When Ti-umbite (K2TiSi3O9·H2O) is calculated with r2SCAN, the E_form is -2.7 eV/atom.
We ran r2SCAN+rVV10 on Bi2PbPo4 (R-3m, rhombohedral) and found that its energy separation between the two highest valence bands is 0.27 eV.
When Al4Pt2Co (R-3m, rhombohedral) is calculated with r2SCAN, the average volume of cobalt atoms by Bader partitioning is 14.4 Å3, the average volume of platinum atoms by Bader partitioning is 32.6 Å3 and the average volume of aluminum atoms by Bader partitioning is 5.7 Å3.
When Ga2AuMg8 (Immm, orthorhombic) is calculated with r2SCAN, the density of states at the Fermi level with spin-orbit coupling is 0.28 per eV per atom.
When Nb2GaAl (P21/m) is calculated with r2SCAN, the plasma frequency ω_p is 3.20 eV, the RMS Fermi velocity is 5.02 ×10⁵ m/s, the resistivity–mean free path product (ρλ) is 25.9 ×10⁻¹⁶ Ω m², the ħω_p,min is 2.94 eV, the largest principal value of ω_p is 3.38 eV and the figure of merit ρλ along the optimal transport axis is 24.5 ×10⁻¹⁶ Ω m².
We ran r2SCAN on AuCu3Ti4 (P4mm, tetragonal) and found that its imaginary part of the interband dielectric function at 0.5 eV is 11, its imaginary part of the interband dielectric function at 0.75 eV is 17, its imaginary part of the interband dielectric function at 1 eV is 32, its imaginary part of the interband dielectric function at 1.25 eV is 30, its imaginary part of the interband dielectric function at 1.5 eV is 27 and its imaginary part of the interband dielectric function at 2 eV is 34.
When TiCuNaSe3 (P21/m, monoclinic) is calculated with r2SCAN + SOC, the valence-band spin splitting Δ_v is 0.00 meV, the valence-band spin-splitting coefficient α is 0.00 eV Å, the conduction-band spin splitting Δ_c is 0.00 meV and the spin-splitting parameter α of the conduction band is 0.00 eV Å.
When La7Pt2Te2 (Imm2) is calculated with r2SCAN, the net spin moment is 0.0 μB per atom.